Within DFT-HSE06, Cs2Rb2HgSb2 [R-3m, #166] (at the lattice parameters of Cs2K2HgSb2) is found to have a calculated minimum direct band gap of 1.477 eV.
InAl6P2As5 [Imm2] (on the lattice of GaAl6P2As5) was studied in DFT-r2SCAN, where its calculated minimum direct band gap equals 1.617 eV.
Mg6SeS2Te3 [P31m, #157] was studied in DFT-HSE06, where its calculated minimum direct band gap equals 2.454 eV and its harmonic average of the effective mass of holes over crystal directions equals 0.482 m_e.
CaMgGe [P-62m, #189] (uniaxially strained by +2.4% along [0001], zero transverse strain) was studied in DFT-HSE06, where its calculated minimum direct band gap equals 0.151 eV and its median optical transition energy equals 2.413 eV.
Within evGW0@r2SCAN, CsLiZrF6 [P312] (+1.5% biaxial strain in the (0001) plane) is found to have a calculated minimum direct band gap of 11.10 eV.
Within MS2, YCuGeS3 [P21/m, #11] is found to have a calculated minimum direct band gap of 1.476 eV.
Within DD-r2SCANH, Ca2BiTaO6 [Fm-3m, #225] is found to have a calculated minimum direct band gap of 3.502 eV.
Within DFT-r2SCAN, Fr2PdF6 [Fm-3m, #225] is found to have a calculated minimum direct band gap of 2.809 eV.
Within HSE06+D3(BJ), C8H6Se2 [P21/c, #14] is found to have a calculated minimum direct band gap of 3.288 eV.
Hf2Zr2S7Se [P3m1, #156] (uniaxially strained by +2% along [0001], zero transverse strain) was studied in mTASK, where its calculated minimum direct band gap equals 1.849 eV.
LiLu2NbO6 [P21/c, #14] (-0.8% (010) biaxial strain) was studied in HISS+SOC, where its calculated minimum direct band gap equals 6.072 eV.
Within DFT-HSE06, ScIn2Al2N5 [R3m, #160] is found to have a calculated minimum direct band gap of 1.431 eV.